## Lu3Mg2GaGe2O12 in No. 88
r²SCAN results
net magnetic moment: 0.00 μB per atom

## MgCd3O4 in R-3m
HSE results
calculated band gap: 1.70 eV